Calculated properties

Task: estimate the r2SCAN meta-GGA result for a S-vacancy complex (S_C–V_C) in cubic diamond (carbon) (lowest formation energy configuration for each q).
Answer: Ω_rel for q = -1 with E_F at the valence-band maximum 3.0 Å³, Ω_rel for q = -1 with E_F at the conduction-band minimum 2.2 Å³, biaxial strain coefficient of the formation energy ((001) plane, tensile strain positive) in charge state -1, Fermi energy at the valence-band maximum -153 meV/%, minimum ∂E_form/∂ε over orientations, uniaxial tension along [110] with lateral relaxation, charge state -1, Fermi level at E_v -202 meV/% and maximum strain derivative of the defect formation energy over orientations, uniaxial tension along [110], charge state -1, Fermi level at the VBM 51 meV/%

Q: What does HSE06 hybrid DFT give for In substituting for Hf complexed with Nb substituting for Hf (In_Hf–Nb_Hf) in monoclinic hafnia (charge -1, spin 1/2, about C1 symmetry, nucleus: Hf with 7 O at 2.03 to 2.25 Å, 3.42 Å from the atom with the most spin) (remark: hardly checked against measurements for such a metal; the isotropic part lacks core polarization)?
A: The smallest-magnitude principal value of the ¹⁷⁷Hf hyperfine tensor is 22.4 MHz, the ¹⁷⁷Hf principal hyperfine coupling constant (middle by magnitude) is 23.3 MHz and the hafnium-177 hyperfine interaction tensor eigenvalue farthest from zero is 24.9 MHz.

Q: What does HSE06 hybrid DFT give for near-interface O interstitial in the o-HfO2(100)/a-SiO2 stack (0.1 Å into the orthorhombic HfO2 from interface 1, bonded to 4 Hf at charge +1, bonded to 3 Hf at charge -2) (remark: one site in one model; the defect moves or rebonds away from this site)?
A: The net spin moment, q = +1 is 1 Bohr magnetons, the shortest bond distance from the O atom, to a neighbouring Hf, charge state +1 is 2.130 Å, the intrinsic atomic orbital (IAO) partial charge of O in charge state +1 is -0.83 e and the largest atomic Hirshfeld spin population, on O, charge state +1 is 0.54 Bohr magnetons.

Task: estimate the r²SCAN+rVV10//rev-vdW-DF2 result for the reaction chd* → cyclo[CH2CHCHCHCHCH]* + H* on Ru(0001) precovered with 1.3 hfac per nm² (1.59 nm² cell, chd: 1,3-cyclohexadiene, hfac: hexafluoroacetylacetonate) (remark: the same calculation in rev-vdW-DF2 missed its lab check on clean surfaces' barriers; the clean surface's cell may differ in width).
Answer: change in transition-state energy from the clean surface, with both energies relative to the gas -0.18 eV

Q: What does rev-vdW-DF2 give for an ordered monolayer of the carboxylic acid C3H6O2 (R-COOH → RCOO* + H*, R = ethyl, H* on a surface anion) on bare AlN(10-10) (3.24 molecules per nm², 1 per cell)?
A: The avg. no. of bonds to substrate is 2 per molecule and the avg. bond length, adsorbate O to substrate Al is 1.88 Å.

Task: estimate the transition-state theory on r²SCAN+rVV10 result for a single nickel atom on the (0001) face of osmium (remark: this method missed its lab check on barriers).
Answer: single-path hopping rate in the most favorable direction at 25 °C 1.8e+06 s⁻¹, single-path hopping rate in the most favorable direction at 100 °C 3.4e+07 s⁻¹, single-path hopping rate in the most favorable direction at 250 °C 9.4e+08 s⁻¹ and single-path hopping rate in the most favorable direction at 400 °C 6e+09 s⁻¹

Q: What does optB88-vdW//rev-vdW-DF2 give for the reaction Si2H6* → SiH3SiH2* + H* on Si-terminated tetragonal WSi2(112) precovered with 8.0 Cl per nm² (1.24 nm² cell) (remark: the same calculation in rev-vdW-DF2 missed its lab check on clean surfaces' barriers; the surface itself rearranges; the layer rearranges into a lower form than its reference; the layer rearranges into a higher form than its reference, and a lower one may exist; the layer has a lower arrangement that the search missed; the saddle has no imaginary mode on a rigid slab; may include a further rebuilding of the surface)?
A: The reverse reaction barrier with respect to separately adsorbed products is 0.26 eV.

Q: What does r2SCAN meta-GGA give for an O atom (bonded to 3 Ga; 2.93 Å from the defect) at interstitial H (charge -1; as a hydroxyl; nearest metals Ga at 2.4 Å, Ga at 2.5 Å, Ga at 2.8 Å, Ga at 3.0 Å and Ga at 3.0 Å) in amorphous Ga2O3 (remark: such values missed their lab check; a learned potential made the glass; metals trap two of the electrons; includes a lasting rearrangement of the glass)?
A: The ¹⁷O quadrupolar coupling constant C_Q is 5.20 MHz and the EFG tensor asymmetry is 0.83.

Q: What does RPBE//rev-vdW-DF2 give for the reaction AlH3(N(CH3)3)* → AlH2(N(CH3)3)* + H* on Al/Cu-terminated η2-CuAl(001) (axes b < c < a)?
A: The forward activation barrier from the adsorbed reactant is 0.65 eV and the E_TS relative to the gas-phase reactant is -0.65 eV.

Q: What does HSE06 on r²SCAN geometries give for an In atom (with a share of the trapped electrons; neighbours O at 2.12, 2.13, 2.14 and 2.24 Å; nearest metal Zn at 2.66 Å; 3.12 Å from the defect) at interstitial H (charge -1; as a hydroxyl; nearest metals In at 2.5 Å, In at 2.7 Å, In at 2.8 Å, In at 2.8 Å and In at 3.1 Å) in amorphous In-Zn oxide (In:Zn = 1:1) (remark: such values missed their lab check, which had only other elements; a learned potential made the glass; it may ionize in a larger cell; metals trap two of the electrons, and in HSE06 such forms are almost never as stable as charge +1)?
A: The C_Q (e²qQ/h) of ¹¹⁵In is -142 MHz and the EFG tensor asymmetry is 0.70.

Q: What does r2SCAN meta-GGA give for a Mg_Ga substituent at a Ga dangling-bond site with three N back-bonds near the SiO2/polar-Al0.25Ga0.75N interfaces (interface 1: metal-face Al0.25Ga0.75N(0001)/SiO2, 0.6 Å into Al0.25Ga0.75N) (remark: one site in one model; not checked against measurements)?
A: The passivation reaction energy (negative if exothermic) exchanging atoms with hcp Mg and α-Ga (Fermi level at mid-gap of Al0.25Ga0.75N) is -1.09 eV.

Task: estimate the r²SCAN+rVV10 with HSE06 band edges result for interstitial Cu in Al4Sb3As in P-43m (an ordered alloy, in the growth that favours it most, with chemical potentials relative to the elements of -0.11 eV for Cu) (remark: a lower state may be missing; not checked against measurements).
Answer: formation energy in the +1 charge state with the Fermi level at the valence band maximum 0.56 eV, formation energy in the 0 charge state with the Fermi level at the valence band maximum 1.86 eV, formation energy in the -1 charge state with the Fermi level at the valence band maximum 3.42 eV and midgap formation energy 1.27 eV